Calculated properties

r²SCAN+rVV10 run on cubic gallium arsenide (110)/cubic zinc selenide (110) heterojunction (remark: this method missed its lab check) finished: conduction offset (film less substrate) = 0.01 eV; vs observed: the interface of ZnSe with GaAs: conduction band offset = 0.26 eV (in size, (001) face, ZnSe on GaAs(001), Zn-rich interface, photoemission)
HSE06 run on tetragonal copper gallium sulfide (110)/cubic zinc sulfide (110) heterojunction (remark: this method missed its lab check) finished: conduction offset (film less substrate) = -0.26 eV
r²SCAN+rVV10 with dielectric-dependent hybrid r²SCAN band edges run on cubic aluminum arsenide (110)/cubic zinc selenide (110) heterojunction (remark: this method missed its lab check) finished: conduction offset (film less substrate) = 0.18 eV
HSE06 run on tetragonal copper indium diselenide (110)/cubic germanium(110) heterojunction (remark: this method missed its lab check) finished: conduction offset (film less substrate) = -0.73 eV; vs observed: the interface of Ge with CuInSe2: conduction band offset = 0.25 eV (in size, amorphous Ge on fractured CuInSe2, staggered gaps, photoemission)
r²SCAN+rVV10 run on F-43m GaSb(110) on F-43m CdSe(110) (remark: this method missed its lab check) finished: conduction offset (film less substrate) = 0.71 eV
r²SCAN+rVV10 with dielectric-dependent hybrid r²SCAN band edges run on cubic cadmium selenide (110)/zinc-blende aluminum antimonide (110) heterojunction (remark: this method missed its lab check) finished: conduction offset (film less substrate) = -1.23 eV
HSE06 run on cubic zinc selenide (110)/cubic gallium phosphide (110) heterojunction (remark: this method missed its lab check) finished: conduction offset (film less substrate) = -0.34 eV
HSE06 run on hexagonal zinc oxide (10-10)/rhombohedral alumina(01-12) heterojunction (remark: this method missed its lab check) finished: conduction offset (film less substrate) = -4.32 eV
r²SCAN+rVV10 with dielectric-dependent hybrid r²SCAN band edges run on cubic silicon(110)/tetragonal copper indium sulfide (110) heterojunction (remark: this method missed its lab check) finished: conduction offset (film less substrate) = 0.31 eV
r²SCAN+rVV10 with HSE06 band edges run on tetragonal copper gallium diselenide (110)/cubic zinc selenide (110) heterojunction (remark: this method missed its lab check) finished: conduction offset (film less substrate) = -0.25 eV
r²SCAN+rVV10 with dielectric-dependent hybrid r²SCAN band edges run on cubic indium arsenide (110)/tetragonal copper indium diselenide (110) heterojunction (remark: this method missed its lab check) finished: conduction offset (film less substrate) = -0.21 eV
r²SCAN+rVV10 run on cubic indium phosphide (110)/zinc-blende beryllium telluride (110) heterojunction (remark: this method missed its lab check) finished: conduction offset (film less substrate) = -1.17 eV
r²SCAN+rVV10 with dielectric-dependent hybrid r²SCAN band edges run on cubic zinc selenide (110)/tetragonal copper indium sulfide (110) heterojunction (remark: this method missed its lab check) finished: conduction offset (film less substrate) = 0.88 eV
r²SCAN+rVV10 with HSE06 band edges run on cubic gallium phosphide (110)/zinc-blende beryllium telluride (110) heterojunction (remark: this method missed its lab check) finished: conduction offset (film less substrate) = -0.43 eV
r²SCAN+rVV10 with dielectric-dependent hybrid r²SCAN band edges run on F-43m AlP(110) on F-43m AlAs(110) (remark: this method missed its lab check) finished: conduction offset (film less substrate) = -0.41 eV
r²SCAN+rVV10 run on cubic gallium antimonide (100)/cubic indium phosphide (100) heterojunction, fit 2 (remark: this method missed its lab check) finished: conduction offset (film less substrate) = 0.23 eV